DFT results

GGA-PBEsol run on Si5Ge (space group #156) finished: minimum optical phonon frequency ω_min at the Γ point (imaginary modes negative) = 82.14 cm^-1
PET-OMAD-S (machine-learned potential) run on MgCdHgTe3 (space group #8) finished: isotropic shear modulus μ (Hill approximation) = 9.99 GPa, VRH Young's modulus = 27.53 GPa, ν (Hill average) = 0.378, polycrystalline longitudinal sound velocity = 2.946 km s⁻¹, transverse wave speed cT in a polycrystalline solid = 1.306 km s⁻¹, ΘD (elastic) = 135.4 K
r²SCAN run on Ag5Sn (space group R32) finished: electronic density of states near the Fermi level (within about 0.2 eV) = 0.271 states/eV per atom
r²SCAN run on SrS3 (space group #113) finished: formation energy from the elements = -1.21 eV/atom
optB86b-vdW+SOC run on MoCd4 (space group #229), at the lattice parameters of MoIn4 finished: electronic density of states near the Fermi level (within about 0.2 eV) = 0.728 states/eV per atom, maximum spin magnetic moment on a single atom = 1.606 μ_B, max. abs. orbital moment on a single atom = 0.015 μ_B
HISS+SOC run on TiTa2W (space group P4/mmm), on the lattice of TiTa2Cr finished: electronic density of states near the Fermi level (within about 0.2 eV) = 0.880 states/eV per atom, ⟨vF⟩ = 4.689 10⁵ m/s
GGA-PBEsol run on Cs2Pb2Cl5Br (space group #38) finished: direction-averaged hole mass mh (harmonic mean) = 0.248 m₀
r²SCAN run on CrTiHfN3 (space group Imm2) finished: volume = 10.2 Å³ per atom
LDA run on LiBaScP2 (space group #119) finished: volume = 22.1 Å³ per atom
MS-B86bl run on BeO (space group #216) finished: total energy with respect to the P42/mnm structure = -4.59 meV atom⁻¹
SCAN+rVV10 run on Mg2SnGeAs2P2 (space group #5) finished: formation energy from the elements = -0.35 eV/atom
GGA-PBEsol run on monoclinic Cu2SiS3 (space group #9), ε_[001] = +1.2%, uniaxial finished: volume = 17.1 Å³ per atom
GGA-PBEsol run on GaTaO4 (space group #65) (remark: doubtful: two programs disagree under PBEsol) finished: static k value = 43.5
RPA@r2SCAN run on NiCu3Ag (space group #8) finished: ΔH_mix relative to NiCu4 (I4/m) and NiAg4 (I4/m) = 46.90 meV atom⁻¹
r2SCAN+rVV10 run on VF3 (space group Pm-3m) finished: electronic density of states near the Fermi level (within about 0.2 eV) = 0.740 states/eV per atom, ⟨vF⟩ = 1.915 10⁵ m/s, spin polarization near the Fermi level = 100 %, maximum spin magnetic moment on a single atom = 1.655 μ_B
MACE-MPA-0 (machine-learned potential) run on TlSbF4 (space group #5), biaxial ε∥ = -1%, (001) plane (remark: without LO-TO splitting) finished: top zone-centre optical mode = 484 cm^-1
HSE06 run on PtRu3 (space group #221) finished: formation energy from the elements = 0.08 eV/atom
HSE03 run on BaPd (space group P63/mmc) finished: volume = 31.6 Å³ per atom
r2SCAN0 run on HfGeO4 (space group #47) finished: calculated Eg^dir = 4.205 eV
GGA-PBEsol run on NaGaGeO4 (space group #82) finished: electron effective mass = 0.41 m₀
Stillinger-Weber (force field) run on CdHgSTe (space group Pmm2) finished: minimum optical phonon frequency ω_min at the Γ point (imaginary modes negative) = 43.28 cm^-1
BEEF-vdW run on SrMn2F6 (space group P-31m) finished: calculated E_gap = 2.53 eV
HSE06 run on Zn2BiSbO6 (space group #148) finished: calculated E_gap = 3.50 eV
r²SCAN run on Ti2VC (space group P63/mmc) finished: formation energy from the elements = -0.40 eV/atom